{"formula": "BaVCoP2", "sg": "I-4m2", "case": "at 6 GPa", "xc": "r2SCAN", "lattice constant a [Å]": 3.789, "lattice constant c [Å]": 12.58, "density [g/cm³]": 5.688, "mean distance to the nearest neighbour [Å]": 2.480, "shortest distance from Ba to its first shell of neighbours [Å]": 3.267, "longest distance from Ba to its first shell of neighbours [Å]": 3.789}
{"formula": "monoclinic C8H2Cl4O4", "sg": "C2/m, monoclinic", "case": "6 GPa", "xc": "r2SCAN+rVV10", "remark": "doubtful", "mean electron effective mass [m_e]": 1.92}
{"formula": "rhombohedral ZrMoCN", "sg": "R3m, rhombohedral", "xc": "PET-MAD-S 1.6 (machine-learned potential)", "lowest optical phonon at the zone centre (negative if imaginary) [cm⁻¹]": 141.4}
{"formula": "half-Heusler zirconium nickel tin", "sg": "F-43m, cubic", "xc": "PBEsol", "remark": "doubtful", "static dielectric constant": 26.7}
{"formula": "orthorhombic Mn5CuGe2", "sg": "Amm2, orthorhombic", "case": "under uniaxial strain of -2% in the [010] direction", "xc": "r2SCAN", "volume [Å³/atom]": 13.7}
{"formula": "KGaOSe", "sg": "Pmm2", "xc": "r2SCAN", "volume [Å³/atom]": 22.3}
{"formula": "rhombohedral FeCoPt5", "sg": "R3m, rhombohedral", "case": "under uniaxial strain of +1% in the [0001] direction", "xc": "r2SCAN", "net magnetic moment [μB/atom]": 0.96}
{"formula": "Rh5Pt4", "sg": "I4/mmm", "xc": "r2SCAN", "density of states within about 0.2 eV of the Fermi level [states/eV per atom]": 1.685}